lead monotelluride (PbTe) [P63/mmc], +1.6% uniaxial strain along [11-20]; MS2; energy relative to the unstrained cell: 0.894 meV/atom; uniaxial stress, positive in tension: 0.524 GPa
yttrium dialuminide (YAl2) [P6/mmm], +2% biaxial strain in the (0001) plane; HSE06 (remark: doubtful); energy relative to the unstrained cell: 9.866 meV/atom
Y2IrSi [Amm2], +1% uniaxial strain along [001]; PET-OMat-S (machine-learned potential); energy relative to the unstrained cell: 0.463 meV/atom; uniaxial stress, positive in tension: 0.674 GPa
Be2PN3 [Cmc21], -0.75% uniaxial strain along [001]; MACE-MPA-0 (machine-learned potential); energy relative to the unstrained cell: 0.740 meV/atom; uniaxial stress, positive in tension: -4.000 GPa
BeMg3SeTeS2 [Cm], -0.8% uniaxial strain along [010]; PET-OMat-S+D3(BJ) (machine-learned potential); energy relative to the unstrained cell: 0.274 meV/atom; uniaxial stress, positive in tension: -0.473 GPa
Rh4Sn3Pb5 [P-43m], +1.2% uniaxial strain along [110]; HSE06; energy relative to the unstrained cell: 0.616 meV/atom; uniaxial stress, positive in tension: 0.873 GPa
ordered Sn0.125Ge0.75Si0.125 [I-4], +2% biaxial strain in the (001) plane; r2SCAN; energy relative to the unstrained cell: 7.453 meV/atom; mean in-plane stress, positive in tension: 2.433 GPa
Mg2CdZnTe4 [Pmm2], +2.25% shear strain between [010] and [100]; PET-OMAD-S (machine-learned potential); energy relative to the unstrained cell: 0.414 meV/atom; shear stress: 0.186 GPa
CuAl2-type Ta2Ni [I4/mcm], -1% biaxial strain in the (100) plane; EAM (force field); energy relative to the unstrained cell: 1.370 meV/atom; mean in-plane stress, positive in tension: -1.425 GPa
LaNiSb2 [P4/nmm], +0.5% biaxial strain in the (110) plane; SevenNet-0 (machine-learned potential); energy relative to the unstrained cell: 0.381 meV/atom; mean in-plane stress, positive in tension: 0.497 GPa
Nowotny–Juza lithium zinc phosphide, -1% biaxial strain in the (111) plane; SevenNet-l3i5 (machine-learned potential); energy relative to the unstrained cell: 1.476 meV/atom; mean in-plane stress, positive in tension: -1.513 GPa
B1 scandium(III) nitride, +1.5% biaxial strain in the (110) plane; OFR2; energy relative to the unstrained cell: 7.165 meV/atom; mean in-plane stress, positive in tension: 7.077 GPa
Rb2HfBr4I2 [C2/m], +2.4% uniaxial strain along [010]; PET-OMat-S (machine-learned potential); energy relative to the unstrained cell: 0.723 meV/atom; uniaxial stress, positive in tension: 0.220 GPa
Pd2In3 [P-3m1], -2% uniaxial strain along [11-20]; HISS (remark: doubtful); energy relative to the unstrained cell: 2.812 meV/atom
tripotassium phosphide (K3P) [P63/mmc], +2.4% biaxial strain in the (0001) plane; PET-OMat-S (machine-learned potential); energy relative to the unstrained cell: 4.215 meV/atom; mean in-plane stress, positive in tension: 0.733 GPa
2H-carborundum [P63mc], +0.8% biaxial strain in the (11-20) plane; Tersoff (force field); energy relative to the unstrained cell: 2.188 meV/atom; mean in-plane stress, positive in tension: 4.422 GPa